{"formula": "BaCrNiAs2", "sg": "I-4m2", "xc": "LDA", "D(E) averaged from about 0.4 eV below to about 0.4 eV above E_F [states/eV per atom]": 0.637, "DOS spin polarization near E_F [%]": 25.88, "maximum site-projected spin moment [μ_B]": 2.185}
{"formula": "RhLi2Ga", "sg": "P21/m", "xc": "r²SCAN", "average nearest-neighbor distance around Li (CN = 11) [Å]": 2.702}
{"formula": "CsCl-type VFe", "xc": "r²SCAN", "remark": "doubtful: it includes the strain energy of another functional's geometry", "enthalpy of formation [eV/atom]": -0.01}
{"formula": "Sc4AuCuAgCd", "sg": "R3m", "case": "1 + 1 superlattice", "xc": "HSE", "volume per atom [Å³ per atom]": 19.8}
{"formula": "tetragonal HfZrNi₂Au₂Si₄", "sg": "P4̄m2", "case": "2 + 2 superlattice", "xc": "GGA-PBEsol", "volume per atom [Å³ per atom]": 15.0}
{"formula": "orthorhombic WNiRh", "sg": "Amm2", "case": "1 + 1 superlattice", "xc": "WC", "D(E) averaged from about 0.4 eV below to about 0.4 eV above E_F [states/eV per atom]": 0.702}
{"formula": "orthorhombic ZrNbMo₂Ge₂", "sg": "Pmn2₁", "xc": "HSE", "calculated band gap [eV]": 0.00}
{"formula": "tetragonal CdHgS₂", "sg": "P4/mmm", "case": "1 + 1 superlattice", "xc": "r2SCAN+SOC", "D(E) averaged from about 0.4 eV below to about 0.4 eV above E_F [states/eV per atom]": 0.218}